First-principles data

DFT-r2SCAN gives SrGeP2O8 in C2/m (-1% uniaxial strain along [010]) a theoretical smallest direct gap of 5.508 eV. B3LYP gives K3F2Cl in P-3m1, No. 164 a theoretical smallest direct gap of 6.356 eV.